Computed values

Formula	Symmetry	System	Theory	Remark	Result
Zn4SSe3	Pmm2	at 6 GPa	rev-vdW-DF2	-	volume 18 A^3/atom
Cu3Li	No. 139	-1.5% biaxial strain parallel to (110)	PBE	-	N(E) within ~0.2 eV of E_F 0.303 states/eV per atom; mean Fermi velocity ⟨v_F⟩ 8.916 10⁵ m/s; total energy per atom referenced to zero strain 3.115 meV atom⁻¹; average in-plane stress (tensile positive) -2.568 GPa
PbLi2NP	No. 123	-	PBE	-	compression modulus 64 GPa
anhydrite (calcium sulfate)	No. 63	-0.8% biaxial strain parallel to (001)	AM05	-	harmonic mean of the directional hole effective masses 3.438 m_0
GaInAs2	No. 5	C2-ordered	PBE	-	volume 27 A^3/atom
ZnCd3Te2Se2	No. 38	-	vdW-DF-cx	-	average electron effective mass 0.06 m_0
YFe2CoH6	Amm2	-	MACE-MPA-0 (machine-learned potential)	doubtful: it relaxed to a cell whose proportions differ from the given one's by over 8%	formation energy -0.1 eV atom⁻¹
indium monotelluride (InTe)	No. 140	+3% biaxial strain parallel to (001)	LDA	-	lowest Γ-point phonon frequency excluding acoustic modes (imaginary reported as negative) -41.56 cm-1
SnIn4Ag3	No. 6	-	PET-OMat-S (machine-learned potential)	without LO-TO splitting	highest phonon wavenumber at q = 0 (without LO–TO splitting) 142 cm-1
HgCdS2	No. 156	+1.5% biaxial strain parallel to (0001)	LDA	-	volume 25 A^3/atom
MoW3S2Te6	No. 6	-	r2SCAN+D3(BJ)	doubtful: the result may have an error that comes from the set-up or the analysis	distance from tungsten to the furthest atom in its first coordination sphere 2.827 Å
Hf2Pt2Se3S5	-	sheet, +1.5% biaxial strain in its plane	r2SCAN+rVV10	-	ionisation energy 6.1 eV
K4Ag2AsBi	No. 38	-	LDA	-	calculated energy gap 0.9 eV
HfZrSe4	No. 123	-	PBEsol	-	calculated density 7.104 g/cm3; avg. NN distance r_NN 2.806 Å; lattice constant a 4.591 Å; c-axis lattice parameter 6.496 Å; average of the 4 shortest interatomic distances from the Se site 2.812 Å
Mo4S3Te5	No. 8	-0.75% uniaxial strain parallel to [100]	LDA	-	calculated energy gap 0.2 eV
AlAuSSe	No. 160	-	PBE+D4	-	N(E) within ~0.2 eV of E_F 0.129 states/eV per atom